r2SCAN gives an O atom (bonded to 1 In and 2 Ga; 2.51 Å from the defect) (the higher in coupling of 2 such) at interstitial H (charge -1; as H on metal; nearest metals Ga at 1.6 Å, In at 1.9 Å, Ga at 2.7 Å, In at 2.9 Å and Ga at 3.0 Å) in amorphous In-Ga mixed oxide with a molar In-to-Ga ratio of 1:1 (remark: such values missed their lab check; a learned potential made the glass; usually not the lowest form at this charge) a ¹⁷O QCC (C_Q) of 5.42 MHz and a η_Q of 0.39.

HISS gives an O vacancy holding two H in amorphous In-Ga oxide (In:Ga = 3:1) (mean over sites) (remark: a learned potential made the glass; not checked against measurements) an E_c − ε(0/2+) of -0.61 eV and a (+2/0) charge transition level below the conduction band minimum, after any downhill hop in each charge state of -0.52 eV.

r2SCAN gives an additional lithium atom in the amorphous TiN matrix (relaxed from the largest voids, mean over sites) (remark: a learned potential made the glass) a QTAIM charge of Li at the equilibrium position of 0.86 e, a Bader volume of Li at rest of 3.0 Å³, a m_Li at the local minimum of 0.0 Bohr magnetons and a nearest-neighbor distance of Li in the relaxed structure of 1.97 angstrom.

RPBE//rev-vdW-DF2 gives the formation of Ta(CH3OH)(CH3O)2(NH2)* from Ta(CH3O)3(NH3)* on the N-terminated (10-11) facet of ε-phase TaN (remark: the barrier may be too low, as DFT didn't follow the whole path) an energy barrier for the surface reaction from the adsorbed initial state of 0.95 eV.

r²SCAN+rVV10 gives one triplet O2 molecule in densified form of amorphous SiO2 (at one cell's bottleneck, in a ring of 9 Si and 9 O atoms, centred 2.08 Å from the nearest atom of the undisturbed glass, closest contact O to O 2.34 Å) (remark: not checked against measurements; the glass is a bond-switching model; the search can miss sites where the gas takes an electron or reacts; a lower path may be missing) a permeation energy barrier ΔE_perm (top of the easiest pathway through the glass, with the free gas as zero) of 1.50 eV, an activation energy for diffusion, from the most stable site to the top of the easiest path through the glass of 1.62 eV and a zero-point vibrational energy correction to the permeation barrier height of 0.06 eV.

rev-vdW-DF2 predicts that the sublimation MoOF4(s) → MoOF4(g) (chain structure, space group P21/c, 8 formula units per primitive cell) (remark: this method missed its lab check on differences between like compounds; this functional's sublimation energies depend on the pseudopotentials) has a ΔE_sub (static, no vibrations) of 60.0 kJ/mol and a heat of sublimation at 298 K of 55.2 kJ/mol.

scalar-relativistic LDA gives a homonuclear pair of neutral neon atoms in isolation (lowest electronic state found, relative to the separate atoms) (remark: the same calculation in r2SCAN missed its lab check on noble gases' repulsion below 80 eV) a two-body interaction energy at 1.4 Å separation of 5.488 eV, a two-body interaction energy at 1.5 Å separation of 3.366 eV, a two-body interaction energy at 1.6 Å separation of 2.044 eV, a two-body interaction energy at 1.8 Å separation of 0.717 eV, a two-body interaction energy at 2 Å separation of 0.221 eV and a two-body interaction energy at 2.2 Å separation of 0.046 eV.

harmonic transition-state theory on rev-vdW-DF2 gives the reaction Al(N(CH3)2)2(Cp)* → Al(N(CH3)2)2* + (Cp)* on Al-terminated θ-CuAl2(001) (remark: this method missed its lab check on barriers) a log10 k_fwd (s⁻¹) at 200 °C of 6.0, a log10 k_fwd (s⁻¹) at 300 °C of 7.2, a log10 k_fwd (s⁻¹) at 400 °C of 8.0, a log10(k_rev/s⁻¹) at 300 °C, per site at unit coverages of 5.0 and a log10 of the fraction of gas-phase collisions with the surface that lead to reaction at 300 °C of 0.0.

harmonic transition-state theory on rev-vdW-DF2 predicts that CH3C(CH)CHC(CH3)CH2O(ads) → CH3C(C)CHC(CH3)CH2O(ads) + H(ads) on the Ru(0001) surface (remark: this method missed its lab check on barriers) has a log10 k_fwd (s⁻¹) at 200 °C of 11.7, a log10 k_fwd (s⁻¹) at 300 °C of 12.0, a log10 k_fwd (s⁻¹) at 400 °C of 12.2 and a log10(k_rev/s⁻¹) at 300 °C, per site at unit coverages of 7.8.

PBE0-D3(BJ)//ωB97X-D3(BJ) predicts that the gas-phase dissociation V(O)H → VO + H (remark: not checked against measurements) has a bond dissociation energy (BDE) at 0 K of 2.30 eV.

r²SCAN+rVV10 gives AlMe3 adsorbed on Si(100)-(2×1), with one OH and one H on each dimer, and every OH on the same side of the row (coverage 0.85 per nm², reacted: split into AlC2H7O (with OH from the surface, on O) and CH3 (on Si), 1 Al-C bond opened) (remark: not checked against measurements; counts from the monomer, though the vapour can be largely dimers; other products may be lower) an energy change on reactive adsorption of the gas-phase molecule (negative if exothermic) of -1.91 eV.

HSE06 ΔSCF on r²SCAN+rVV10 geometries gives a surface Ga atom (bonded to 4 N, and to Mo of the adsorbate; 1.2 Å below the adsorbate-free surface's top heavy atom) beside the adsorbed product of the step MoO2Cl2 → MoO2Cl* + Cl* on pristine GaN(10-10) (coverage 1.01 per nm²) (remark: its lab check passed, but had no case like this; its calibration, in a metal, may not carry over; the product may have lower forms) a Ga 2p3/2 core-level binding energy (CLBE, from the surface's pre-adsorption vacuum level, aligned to one measured peak) of 1122.08 eV.

r2SCAN predicts that a Zn atom (neighbours O at 1.92, 2.05 and 2.05 Å; H at 1.66 Å; nearest metal Zn at 2.72 Å; 1.66 Å from the defect) at an O vacancy holding one H (charge -1; as H on metal; the missing O was bonded to 1 In and 3 Zn; nearest metals Zn at 1.8 Å, Zn at 2.2 Å, In at 2.3 Å, Zn at 2.5 Å and Zn at 3.1 Å) in amorphous In-Zn mixed oxide with a molar In-to-Zn ratio of 1:5 (remark: not checked against measurements; a learned potential made the glass; it may ionize in a larger cell; metals trap two of the electrons, and in HSE06 such forms are almost never as stable as charge +1; without the cell's charged background, about 0.2 eV higher per unit of positive charge; with the core hole its sign may differ) has an initial-state zinc 1s core-electron binding energy minus its mean value in the film without defects of 0.77 eV and an initial-state chemical shift of the Zn 1s XPS binding energy from the same atom's defect-free value of 0.22 eV.

LAK on r²SCAN geometries gives a Zn atom (neighbours O at 1.90, 1.95 and 2.06 Å; H at 1.64 Å; nearest metal Zn at 2.82 Å; 1.64 Å from the defect) at an O vacancy holding one H (charge 0; as H on metal; the missing O was bonded to 1 Ga and 2 Zn; nearest metals Ga at 1.8 Å, Zn at 1.9 Å, Zn at 2.1 Å, Zn at 2.8 Å and Zn at 3.8 Å) in amorphous InGaZnO4 of low density (5.24 g/cm³) (remark: a learned potential made the glass; it may ionize in a larger cell; this form is never the stable one in HSE06) a s-orbital spin population in the atom's PAW sphere of 0.008 electrons, a p-projected spin density integrated over the atomic PAW sphere of 0.011 electrons and a d-projected spin population within the atomic PAW sphere of 0.008 electrons.

rev-vdW-DF2//r²SCAN+rVV10 predicts that the reaction HBr(g) → Br(surface) + 1/2 H2(g) on Br-adsorbed Ag(100) (θ = 9.0 Br/nm², initially adsorbate-free surface) (1.33 nm² cell) (remark: r2SCAN+rVV10 missed its lab check; a rebuilt layer, which a real surface needn't reach) has an average reaction energy from zero to this coverage of -0.87 eV.

ωB97X-D3(BJ) gives gaseous GeEtCl3⁺ (doublet, cation of: trichloro(ethyl)germane) a Ge(center)–C(ligand) distance of 2.249 angstrom, a Ge(center)–Cl(ligand) distance of 2.074 angstrom, a smallest carbon–germanium–chlorine angle of 101 deg, a θ_max(C–Ge–Cl) of 102 deg and a Cl-Ge-Cl bond angle of 116 deg.

r²SCAN+rVV10 on rescaled r²SCAN geometries predicts that interstitial carbon (C_{i}) diffusion in NiAl (space group Pm-3m) (remark: not checked against measurements) has a migration barrier for 3D diffusion without ZPE correction of 0.40 eV and an E_m for 3D diffusion (incl. r2SCAN ZPE) of 0.37 eV.

PBEsol (partly with r²SCAN force constants) + T-matrix and Boltzmann transport gives a nitrogen interstitial defect (N_{i}) in 4H-SiC (space group P6_3mc) (4H polytype, neutral, 1 unpaired electron, 1e20 defects/cm³, 300 K, relaxation-time approximation) (remark: the same calculation in r2SCAN missed its lab check; leaves out scattering by the defect's spin or reorientation; from a small supercell, whose images affect the defect strongly) a frequency below which phonons carry 50% of the heat of 2.7 THz and a phonon MFP Λ at κ_cum/κ_L = 50% of 1200 nm.

ωB97M-V/SMD//B3LYP-D4 with 12 explicit outer waters predicts that [Ga(NH3)5(H2O)]³⁺ in aqueous solution (octahedral, singlet) has a sum of IAO charges on the outer-shell water molecules of 0.45 e.

HSE06-D3(BJ)//r²SCAN+rVV10 predicts that the etch step *AsH + HBr(g) → Br (on 2 Ga) + *AsH-H (HBr splitting its H-Br bond) on GaAs(100)-(2×2), ending in As dimers with one H each (1.28 nm² cell) (remark: not checked against measurements) has a ΔE‡ relative to the adsorbed state of 0.83 eV, an E_TS relative to the separated reactants of 0.37 eV, an E_a,rev of 1.21 eV and an overall activation energy, taken as the largest climb from any state to a later one of 0.83 eV.

optB88-vdW//r²SCAN+rVV10 gives the reaction Hf(NMe2)4 → C8H23HfN4* + H* (by C-H scission; Hf(NMe2)4 = tetrakis(dimethylamido)hafnium) at a full inhibitor layer of (dimethylamino)trimethylsilane (bound by SiMe3(NMe2) → SiC5H14N* + ½ H2; 2.0 per nm²), less one molecule per cell, on bare Mo(110) surface (1.54 nm² cell) (remark: not checked against measurements; its electronic state is in doubt) an apparent activation energy relative to the separated reactants of -1.79 eV, a ΔE‡ (from the adsorbed state) of 0.39 eV and a shift of the transition-state energy by the inhibitor, inhibited less uninhibited surface, each at its best site of 0.98 eV.

PBEsol ΔSCF on r²SCAN+rVV10 geometries predicts that an Al atom (bonded to 3 C, and to O of the surface) of intact adsorbed AlEt3 on hydroxylated m-HfO2(-111) with terminal and bridging OH coverages of 2.3 and 2.3 nm⁻² (coverage 0.76 per nm²) (remark: its lab check passed, but had no case like this; its calibration, in a metal, may not carry over; a bond of the surface opens) has an Al 2p3/2 core-level binding energy (CLBE, from the surface's pre-adsorption vacuum level, aligned to one measured peak) of 77.24 eV.

r²SCAN-D4//PBE0-D3(BJ) gives the gas-phase reaction GeEt4 + NH3 → GeEt3(NH2) + C2H6 (remark: not checked against measurements) a reaction enthalpy at 298 K of -26.4 kJ/mol.

scalar-relativistic Hartree-Fock predicts that a single gas-phase pair of neutral Ne and Ca atoms (lowest electronic state found, relative to the separate atoms) (remark: not checked against measurements) has a two-body interaction energy at 0.4 Å separation of 949.5 eV, a two-body interaction energy at 0.45 Å separation of 709.9 eV, a two-body interaction energy at 0.5 Å separation of 523.4 eV, a two-body interaction energy at 0.6 Å separation of 291.1 eV, a two-body interaction energy at 0.7 Å separation of 172.2 eV and a two-body interaction energy at 0.8 Å separation of 108.6 eV.